Computed values

Q: What does r2SCAN+rVV10 give for the reaction Mo(CO)6 → Mo(CO)5* + CO at a full inhibitor layer of methanesulfonic acid (bound by MeSO3H + OH* → CH3SO3* + H2O; 3.6 per nm²) on a-Al2O3 (7.2 OH/nm²) (in-plane cell area 1.11 nm²) (remark: an unconfirmed saddle; one patch of a glass that a learned potential made; the slab has a lower form)?
A: The reacting Mo-O distance at the transition state is 3.06 Å and the reacting Mo-C distance at the transition state is 2.95 Å.

Task: estimate the r2SCAN+rVV10 result for the reaction [CHO2]* + MoO2Cl2 → Cl* + [CHO2]MoO2Cl at a full inhibitor layer of HCOOH (bound by HCOOH + OH* → CHO2* + H2O; 4.1 per nm²), less one molecule per cell, on a-SiO2 (4.1 OH/nm²) (in-plane cell area 1.45 nm²) (remark: one patch of a glass that a learned potential made; the slab has a lower form).
Answer: reacting Mo-O distance at the transition state 2.25 Å, reacting Cl-Si distance at the transition state 2.36 Å, reacting Mo-Cl distance at the transition state 2.53 Å and reacting O-Si distance at the transition state 1.86 Å